Computed values

[DFT (PBEsol)] F at the Σ5 (210)[001] symmetric tilt grain boundary in fcc Rh, one solute atom per 0.81 nm² (remark: only its sign in r2SCAN was checked against measurements): change in Griffith work of interfacial separation per solute atom (Rice-Wang, negative if embrittling), solute at the energetically preferred site on either fracture surface = -3.07 eV
[HSE06 (relaxed in HSE06)] an O vacancy in amorphous In-Zn oxide (In:Zn = 5:1), mean over sites (remark: a learned potential made the glass; not checked against measurements): minimum single-hop barrier for vacancy migration, q = +2 = 0.56 eV
[DFT-LDA] ZrO2:Al (12.5 cat%) in the monoclinic P21/c phase with compensating V_O on 3.12% of sites, σ = 0, single SQS configuration, Zr28Al4O62 (remark: not checked against measurements): mean optical dielectric constant = 5.06
[CCSD(T)//ωB97X-D3(BJ)] electron-impact fragmentation of Rh(CO)(NH3) gas into the anion Rh(NH3)⁻ and the cation CO⁺ (remark: not checked against measurements): thermochemical onset at 0 K = 16.38 eV
[PBEsol on rescaled r2SCAN geometries] Cu (Fm-3m), Mo-F pair (Mo on Cu's site and F on Cu's site), 108-site supercell, 4.14 Å apart, on lattice sites 3.57 Å apart, sharing no host neighbours (remark: the same calculation in r2SCAN missed its lab check on indium's pairs in Cu and Ag): pair binding energy (positive when binding is favorable) = -0.039 eV
[DFT-LDA] antiparallel bilayer of WS2 midway between AbA BaB and AbA CbC stacking, stacking notation starts at the bottom, capitals mark anions (remark: not checked against measurements): ΔE relative to AbA BaB stacking = 27.55 meV per unit cell, vertical distance between the nearest atomic planes of adjacent layers = 3.119 Å
[transition-state theory on r2SCAN+rVV10 (no better than guessing on published processes)] clean (110) surface of molybdenum in comparison with amorphous SiO2 bearing 4.1 OH per square nanometer, initial uptake of MoO2Cl2 after the inhibitor pivalic acid (100 Pa; a full layer wherever it stays), gas-phase precursor at a pressure of 10 Pa (remark: this method missed its lab check on sticking probabilities; first steps on ideal surfaces, not a film's selectivity; one patch of a glass that a learned potential made; the limits are for a further step that takes 1 s or no time; the slab has a lower form; this approach missed its lab check on selectivity): minimum log10 ratio of the uptake rate on Mo(110) to that on SiO2 at 250 °C = 0.7, upper bound on log10 of the uptake-rate ratio, Mo(110) to SiO2, at 250 °C = 5.0
[RPBE//rev-vdW-DF2] N(CH3)3 transfer from adsorbed AlH2(N(CH3)3) to the Ir(111) surface (leaving adsorbed AlH2) (remark: this method puts whole depositions too far uphill; a bond is so stretched that an adsorbate may be little more than its pieces): energy change of the surface reaction, each species adsorbed on its own = 0.79 eV
[ωB97M-V//ωB97X-D3(BJ)] gaseous Sc(MeCp)3, name: tris(methylcyclopentadienyl)scandium: contribution of scandium 3d atomic orbitals to the molecular orbital holding the excess electron in the relaxed anion = 65 %, contribution of scandium 4s atomic orbitals to the molecular orbital holding the excess electron in the relaxed anion = 10 %, contribution of carbon 2p atomic orbitals to the molecular orbital holding the excess electron in the relaxed anion = 10 %, fraction of the relaxed anion's excess-electron orbital outside the occupied free-atom shells = 14 %, RMS radius of the excess-electron orbital in the relaxed anion = 1.7 Å
[transition-state theory on ωB97M-V//r2SCAN+rVV10] OH- and NH-terminated β-Si3N4(0001) (6.0 OH/nm², 6.0 NH/nm²), reaction N-H* + Hf(NMe2)4 → N-Hf(NMe2)3* + HNMe2 (Hf(NMe2)4 = tetrakis(dimethylamido)hafnium) at a full inhibitor layer of (dimethylamino)trimethylsilane (bound by SiMe3(NMe2) + H* → SiC3H9* + C2H7N; 2.0 per nm²), 1.50 nm² supercell, gas pressure 10 Pa (remark: not checked against measurements; from a constrained structure, not a true saddle; the slab has a lower form; with estimated vibrations): lg(k/s⁻¹) for the reaction starting from the adsorbed state, 250 °C = -40.5
[transition-state theory on rev-vdW-DF2//r2SCAN+rVV10] clean Si(001)-2×1, reaction H2S(g) → SH* + H* (dissociative adsorption) at the two atoms of one dimer (bare Si and bare Si), 2.36 nm² cell (remark: r2SCAN+rVV10 missed its lab check on barriers): log10(k/s⁻¹) from the adsorbed state at 400 °C = 11.5, log10(k/s⁻¹) from the adsorbed state at 600 °C = 11.7, log10(k/s⁻¹) from the adsorbed state at 800 °C = 11.9, log10(k/s⁻¹) from the adsorbed state at 1000 °C = 12.0
[rev-vdW-DF2] Mo((CH3)3CN)2(CH3NCH2)(N(CH3)2) adsorbed on Mo(110) (remark: this method missed its lab check): formation energy taking Mo(s), CH4(g), NH3(g) and H2(g) as the reference states = 5.64 eV
[harmonic transition-state theory on r2SCAN+rVV10//rev-vdW-DF2] SiH2N(CH3)2* dissociation to N(CH3)2* + SiH2* on TaSi2(10-12)-Si (remark: the same calculation in rev-vdW-DF2 missed its lab check on barriers; the barrier may be too low, as DFT didn't follow the whole path): log10 of the forward rate coefficient in s⁻¹ at 200 °C = 7.4, log10 of the forward rate coefficient in s⁻¹ at 300 °C = 8.3, log10 of the forward rate coefficient in s⁻¹ at 400 °C = 9.0, common logarithm of the rate constant of the back reaction in s⁻¹ per site, at 300 °C and unit coverages = 7.0
[DFT (r2SCAN)] O-vacancy defect in an a-In-Zn-O film composition of In:Zn = 1:2 (atomic), 156-atom cell, configuration 6, Fermi energy at the conduction band edge, ½O2 reference (remark: a learned potential made the glass; not checked against measurements): defect formation energy at the lowest-energy site, q = +2 = 1.87 eV, defect formation energy at the lowest-energy site, q = 0 = 2.97 eV
[B2GP-PLYP-D3(BJ)//ωB97X-D3(BJ)] gas-phase dissociative electron attachment e⁻ + Si(vinyl)F2 → SiF2 + C2H3⁻ (remark: not checked against measurements): thermochemical onset at 0 K = 1.55 eV
[DFT (r2SCAN)] V_O+H complex in a-InGaO with In:Ga = 2:1, q = -1, H–In = 1.79 and 1.84 Å, nearest O at 2.24 Å from H (remark: a learned potential made the glass; this method's wavenumbers just missed their lab check): highest harmonic wavenumber of H = 1692 cm^-1, Bader atomic charge of H = -0.42 e